Simulation summary

Q: What does r2SCAN on r2SCAN+rVV10 geometries give for one H2 molecule in GeSe (amorphous) (most favorable site in one cell, center to nearest glass atom 3.42 Å before insertion, shortest contact after insertion 3.21 Å for H–Se) (remark: not checked against measurements; a learned potential made the glass)?
A: The solution energy E_sol (gas-phase reference, negative = bound) is -0.04 eV.

Task: estimate the PBE0-D3(BJ)//ωB97X-D3(BJ) result for the reactant complex (RC) for the abstraction Ti(CH3)Cl3(g) + SiH3(g) → Ti(CH3)Cl2(g) + SiH3Cl(g) (doublet state) (remark: not checked against measurements).
Answer: enthalpy change from the free reactants at 298 K -20.6 kJ mol⁻¹

Q: What does LAK with a full core hole on r2SCAN geometries give for an O atom (neighbours Ga at 1.82 Å (which has 4 O), Ga at 1.93 Å (5 O), Ga at 2.01 Å (5 O)) in amorphous In-Ga oxide (In:Ga = 1:2) (defect-free, quenched sample 5, 1 eV broadening, energy scale calibrated to ZnO's measured peak) (remark: not checked against measurements; a learned potential made the glass)?
A: The peak absorption cross section at the oxygen K edge (1st peak out of 2) is 1.22 Mb and the absolute height of the 2nd of 2 peaks in the oxygen K-edge absorption spectrum is 0.69 Mb.

Task: estimate the detailed balance with unit sticking on optB88-vdW//rev-vdW-DF2 result for adsorbed AlH(CH3)2 on θ-CuAl2(101) with mixed Al/Cu termination (remark: the same calculation in rev-vdW-DF2 missed its lab check on binding energies).
Answer: log10(kd/s⁻¹) for desorption at 200 °C 2.9, log10(kd/s⁻¹) for desorption at 300 °C 5.3 and log10(kd/s⁻¹) for desorption at 400 °C 6.9

Task: estimate the RPBE on r2SCAN geometries result for interstitial Ni in RuSi in Pm-3m (remark: not checked against measurements).
Answer: solution energy of Ni relative to bulk Ni 5.26 eV

Task: estimate the DFT (r2SCAN) result for an O vacancy with added F near the Al2O3/Ge(001) interface (located 0.4 Å into the amorphous Al2O3 film from interface 1, the upper (001) germanium surface) (remark: one site in one model; includes a wider rearrangement of the stack; not checked against measurements).
Answer: F binding energy (positive if bound) relative to interstitial F 5.1 Å into amorphous Al2O3, Fermi level at the VBM of Ge 1.04 eV and binding energy of F referenced to interstitial F (5.1 Å into the amorphous Al2O3), Fermi energy at mid-gap of Ge, positive = bound 0.78 eV

Task: estimate the r2SCAN+rVV10 result for the short-circuited Zr/wz-ZnO/Zr heterostructure with all layers (0001)-oriented (8 cation planes thick, hcp Zr strained to fit the film, single domain, planes counted from the interface that the polarization points away from) (remark: not checked against measurements; an interface reacted).
Answer: mean Bader charge per cation in cation plane 1 0.30 e, mean Bader charge per cation in cation plane 2 1.26 e, mean Bader charge per cation in cation plane 3 1.27 e, mean Bader charge per cation in cation plane 4 1.27 e, mean Bader charge per cation in cation plane 5 1.26 e and mean Bader charge per cation in cation plane 6 1.27 e

Task: estimate the rev-vdW-DF2 result for the band of the N-H stretch of hydrogen-bonded NH bonded to Hf and Si (one mode per cell) at the reacting site after the step N-H* + HfCl4 → N-HfCl3* + HCl on β-Si3N4(10-10) functionalized with NH2 at 4.5/nm² and NH at 4.5/nm² (1.3 nm² supercell) (remark: not checked against measurements; the product may have lower forms).
Answer: infrared band strength per cell for out-of-plane polarisation 0.7 km/mol

Task: estimate the G0W0@ωB97X-D3(BJ)//ωB97X-D3(BJ) result for gaseous WF5(NH2) (name: amidopentafluorotungsten) (remark: not checked against measurements).
Answer: ionization energy of occupied level 13, counted from the highest, degenerate levels grouped 36.5 eV and ionization energy of occupied level 14, counted from the highest, degenerate levels grouped 37.4 eV

Q: What does DFT (r2SCAN) give for an O atom (bonded to 1 Ga and 2 Zn; 3.51 Å from the defect) at interstitial H (charge -1; as a hydroxyl; nearest metals Ga at 2.4 Å, Zn at 2.5 Å, Zn at 3.1 Å, Ga at 3.1 Å and Zn at 3.2 Å) in amorphous gallium zinc oxide with an atomic Ga:Zn ratio of 2:1 (remark: not checked against measurements; a learned potential made the glass; it may ionize in a larger cell; metals trap two of the electrons; without the cell's charged background, about 0.2 eV higher per unit of positive charge; with the core hole its sign may differ)?
A: The initial-state O 1s core-level binding energy shift relative to the O average in the defect-free film is -0.73 eV and the initial-state O 1s core-level binding energy shift relative to the same atom in the defect-free structure is -0.39 eV.

Q: What does HSE06 on r2SCAN geometries give for an O atom (of a hydroxyl; neighbours Zn at 2.04 Å (which has 4 O), In at 2.19 Å (5 O), In at 2.48 Å (6 O); H at 0.981 Å; 0.98 Å from the defect) at interstitial H (charge -1; as a hydroxyl; nearest metals Zn at 2.6 Å, In at 2.7 Å, In at 3.0 Å, In at 3.1 Å and In at 3.1 Å) in amorphous In-Ga-Zn oxide (In:Ga:Zn = 2:1:1) (remark: such values missed their lab check; a learned potential made the glass; metals trap two of the electrons, and in HSE06 such forms are almost never as stable as charge +1; includes a lasting rearrangement of the glass)?
A: The ¹⁷O quadrupolar coupling constant C_Q is -5.44 MHz and the quadrupolar asymmetry parameter ηQ is 0.37.

Task: estimate the r2SCAN+rVV10 result for the reaction AlCH3(g) + NH2* → NH(AlH(CH3))* (insertion in a surface bond) at a surface Al atom on AlN(0001) surface with spectator H adatoms away from the reaction site (0.75 ML H coverage, H on an adjacent Al, 1.00 nm² surface cell) (remark: the surface rearranged as it relaxed).
Answer: zero-point vibrational energy (ZPVE) correction to the TS energy, relative to the separated reactants -0.07 eV and zero-point vibrational energy (ZPVE) correction to the reaction energy of the product relative to the separated reactants 0.00 eV